CdSnO₂ (P4/nmm), under 1 GPa pressure
functional: rVV10
average volume per atom: 17 Å^3/atom

PtNiGeSi (Pm)
functional: SevenNet-l3i5 (machine-learned potential)
ΔHf: -0.5 eV per atom

AlB₂N₃ (P6̄m2), under 6 GPa pressure
functional: SevenNet-0+D3(BJ) (machine-learned potential)
remark: doubtful: it relaxed to a cell whose proportions differ from the given one's by over 8%
average volume per atom: 9 Å^3/atom

In2GaP3 (I-4m2)
functional: PET-OMAD-S (machine-learned potential)
average volume per atom: 24 Å^3/atom

Hf2S3Se (P3m1), +1.12% shear strain between [0001] and [11-20]
functional: PBE+D3(BJ)
orientationally averaged effective hole mass (harmonic average): 0.303 m_e
E_strained − E_unstrained: 0.084 meV per atom
σ_shear: 0.095 GPa

Cu₂In₂SSe₃ (C2)
functional: MACE-MPA-0 (machine-learned potential)
average volume per atom: 24 Å^3/atom

TiO2 (Fd-3m), -1.2% biaxial strain in the (001) plane
functional: PBEsol
ρ: 1.837 g/cm^3
avg. NN distance rNN: 1.803 Å
shortest O nearest-neighbour distance: 1.803 Å
distance from O to its farthest first-shell neighbor: 1.803 Å
lattice strain Δd/d0 of the (001) planes: 1.866 %
experiment: unstrained TiO2 (α): density = 4.14 g/cm³

TiNbC₂ (P4/mmm)
functional: r2SCAN
ΘD (elastic): 855.3 K

BiPF₁₀ (P1̄), ε_biax = +1% in the (010) plane
functional: HSE06@PBE
calculated band gap: 3.9 eV

Zr3Si3N8 (R3)
functional: PBE
calculated band gap: 2.4 eV

Sn3STe2 (P-3m1), +2% uniaxial strain along [0001]
functional: PBEsol
E_strained − E_unstrained: 1.597 meV per atom
tension-positive uniaxial stress: 0.923 GPa

MgPb (Pmma), ε_biax = +1.5% in the (001) plane
functional: PBE
remark: without LO-TO splitting
ω_max(Γ): 156 1/cm

MgCdHF₃ (Cmcm), ε_biax = +0.5% in the (001) plane
functional: PBEsol
distance from H to its farthest first-shell neighbor: 1.784 Å
lattice strain Δd/d0 of the (001) planes: -0.527 %

M'-YTaO₄, (001) biaxial strain, ε∥ = +2.4%, ε⊥ = 0
functional: PBEsol
conduction-band effective mass: 1.76 m_e

LiCuIn2Te4 (I-4)
functional: optB88-vdW
calculated band gap: 0.7 eV

AuAgIn (F4̄3m)
functional: PET-OMAD-S (machine-learned potential)
remark: without LO-TO splitting
ω_max(Γ): 135 1/cm

Sn₄S₇Se (R3m), -1% uniaxial deformation along [0001]
functional: PBE
remark: doubtful
orientationally averaged effective hole mass (harmonic average): 0.883 m_e

Sc₃B₄N₇ (Cm), under 2 GPa pressure
functional: r2SCAN+rVV10
lattice constant a: 7.622 Å
lattice parameter b: 6.235 Å
unit-cell edge length c: 7.636 Å
ρ: 2.915 g/cm^3
avg. NN distance rNN: 1.552 Å
mean Sc-site bond distance (CN = 3): 1.988 Å

W3MoSe4Te4 (Pmm2)
functional: HSE06
calculated band gap: 1.1 eV

K₂S₃ (Cmc2₁), ε_biax = +3% in the (001) plane
functional: PET-OMAD-S (machine-learned potential)
E_strained − E_unstrained: 5.032 meV per atom
mean in-plane normal stress in the tension-positive convention: 1.011 GPa

SnSiO₄ (Cmmm)
functional: PBEsol
conduction-band effective mass: 0.27 m_e

HfWV₂O₈ (Cmmm), ferromagnetic
functional: LDA
remark: doubtful: it includes the strain energy of another functional's geometry
ΔHf: -2.9 eV per atom

HfTiMo₂ (P2/m)
functional: PBEsol
lattice constant a: 2.875 Å
lattice parameter b: 4.342 Å
unit-cell edge length c: 5.368 Å
ρ: 10.47 g/cm^3
avg. NN distance rNN: 2.689 Å
interaxial angle β in the conventional cell: 98.15 degrees

Cu₂BiBr (P6̄m2)
functional: LDA
electronic density of states at the Fermi level N(EF): 0.285 states/eV per atom
⟨vF⟩: 6.120 10⁵ m/s

Ba₂BiNbO₆ (I4/m)
functional: SevenNet-l3i5 (machine-learned potential)
ΔHf: -2.4 eV per atom

W3MoO12 (P4), -1.2% biaxial strain in the (100) plane
functional: PBEsol
calculated lowest direct band-gap energy E_dir: 0.738 eV

wurtzite InP
functional: PBEsol
elastic tensor component C33: 130.0 GPa
elastic tensor component C44: 26.46 GPa
VRH Poisson's ratio: 0.293
Vickers hardness predicted by an empirical model: 4.822 GPa
polycrystalline longitudinal elastic wave velocity vl: 4.785 km s⁻¹
polycrystalline shear wave velocity: 2.587 km s⁻¹
experiment: InP (F-43m): Poisson's ratio = 0.36, longitudinal speed of sound = 5.16 km/s; InP (sphalerite, F-43m): Vickers hardness = 435 kgf/mm², or 4.27 GPa (square pyramid, H50 load); InP (zincblende, F-43m): transverse speed of sound = 3.103 km/s (300 K, one of two shear modes)

Zn3TeO6 (R3)
functional: PBEsol
conduction-band effective mass: 0.22 m_e

SrAl₂SnO₆ (R32), keeping the BaAl₂SnO₆ lattice
functional: PBEsol
remark: doubtful
orientationally averaged effective hole mass (harmonic average): 2.159 m_e

LiCa2LaTi4O12 (I4/mmm)
functional: PBEsol
calculated lowest direct band-gap energy E_dir: 1.999 eV

La₂CoTi₃O₁₀ (I4̄m2)
functional: PBEsol
ρ: 5.522 g/cm^3
avg. NN distance rNN: 1.973 Å
lattice constant a: 3.788 Å
unit-cell edge length c: 26.84 Å
mean Co-site bond distance (CN = 4): 2.010 Å

AuSbTeSe (R3m)
functional: r2SCAN
ΔHf: 0.0 eV per atom